Calculated properties

When rhenium replacing molybdenum (site 4 of 4) in Mo<sub>8</sub>W<sub>3</sub> [No. 12] (1 out of 24) is calculated with r2SCAN-L, the density of states within about 0.4 eV of the Fermi level is 0.613 states/eV per atom.
We ran r2SCAN on IrKCs<sub>2</sub>H<sub>6</sub> [No. 225] and found that its formation energy is -0.44 eV/atom.
When Co5Pt6Ni [Immm] is calculated with PBEsol, the lattice constant a is 3.765 Å, the lattice constant b is 7.295 Å, the lattice constant c is 11.30 Å, the density is 16.31 g/cm³, the mean distance to the nearest neighbour is 2.608 Å and the shortest distance between two atoms is 2.597 Å.
When the (11-20) Al<sub>2</sub>In<sub>2</sub>NP<sub>3</sub> surface [No. 156] (d<sub>slab</sub> = 7.7 Å) is calculated with HSE12s, the electron affinity is 3.96 eV.
When tin replacing iron (next to 8 Fe) in D03 triiron silicide (1 out of 24) is calculated with r2SCAN, the lattice constant a is 5.679 Å, the mean distance from the doped site to its 8 nearest neighbours is 2.488 Å and the change in volume per atom is 2.944 %.
We ran PET-OMat-S (machine-learned potential) on Ni3PdPt4Bi8 [P-3m1] and found that its formation energy is -0.17 eV/atom.
When the (1 0 0) MnRbCs<sub>2</sub>O<sub>4</sub> surface [No. 44] (d<sub>slab</sub> = 6.3 Å) is calculated with HISS, the largest spin moment on one atom is 1.695 μB.
When the (11-20) facet of ScO (scandium monoxide) [No. 166] (d<sub>slab</sub> = 13.1 Å) is calculated with TASK, the theoretical band gap is 0.00 eV.